{"formula": "Zr4AuZn", "sg": "P4/mmm", "xc": "DFT (r2SCAN)", "real part of the dielectric constant at a wavelength of 633 nm": 0.78, "ε″(633 nm)": 24}
{"formula": "EuZn2Ge2", "sg": "I4/mmm", "xc": "DFT (r2SCAN)", "real part of the dielectric constant at a wavelength of 633 nm": 6.4, "ε″(633 nm)": 23}
{"formula": "NbMo2B4", "sg": "Immm", "xc": "DFT (r2SCAN)", "real part of the dielectric constant at a wavelength of 633 nm": -15, "ε″(633 nm)": 21}
{"formula": "Pd15P2", "sg": "R-3", "xc": "DFT (r2SCAN)", "real part of the dielectric constant at a wavelength of 633 nm": -9.4, "ε″(633 nm)": 23}
{"formula": "SrPdZn2Ga", "sg": "Imm2", "xc": "DFT (r2SCAN)", "real part of the dielectric constant at a wavelength of 633 nm": -14, "ε″(633 nm)": 15}
{"formula": "BaRh2Ga2", "sg": "Fddd", "xc": "DFT (r2SCAN)", "real part of the dielectric constant at a wavelength of 633 nm": -0.33, "ε″(633 nm)": 20}
{"formula": "TiRh4Ga3", "sg": "P4/mmm", "xc": "DFT (r2SCAN)", "real part of the dielectric constant at a wavelength of 633 nm": 18, "ε″(633 nm)": 17}
{"formula": "BaRhAl4", "sg": "Pmma", "xc": "DFT (r2SCAN)", "real part of the dielectric constant at a wavelength of 633 nm": 2.9, "ε″(633 nm)": 16}
{"formula": "Zr2ZnSb", "sg": "P2_1/m", "xc": "DFT (r2SCAN)", "real part of the dielectric constant at a wavelength of 633 nm": 5.6, "ε″(633 nm)": 16}
{"formula": "Cu4GaTe5", "sg": "R3m", "xc": "r2SCAN+rVV10", "real part of the dielectric constant at a wavelength of 633 nm": 0.34, "ε″(633 nm)": 3.3}
{"formula": "Ca2Sc2CBi2", "sg": "I4/mmm", "xc": "DFT (r2SCAN)", "real part of the dielectric constant at a wavelength of 633 nm": 12, "ε″(633 nm)": 8.7}
{"formula": "ScGa3Al2", "sg": "Cmmm", "xc": "DFT (r2SCAN)", "real part of the dielectric constant at a wavelength of 633 nm": -16, "ε″(633 nm)": 42}
{"formula": "V7Si", "sg": "I4/mmm", "xc": "DFT (r2SCAN)", "real part of the dielectric constant at a wavelength of 633 nm": 3.4, "ε″(633 nm)": 18}
{"formula": "WPt3Zn2", "sg": "P4/mmm", "xc": "DFT (r2SCAN)", "real part of the dielectric constant at a wavelength of 633 nm": -2.3, "ε″(633 nm)": 23}
{"formula": "Pd7GaAs2Te2", "sg": "I4/mmm", "xc": "DFT (r2SCAN)", "real part of the dielectric constant at a wavelength of 633 nm": -15, "ε″(633 nm)": 24}
{"formula": "La5Bi4Te", "sg": "Immm", "xc": "r2SCAN+rVV10", "real part of the dielectric constant at a wavelength of 633 nm": 10, "ε″(633 nm)": 10}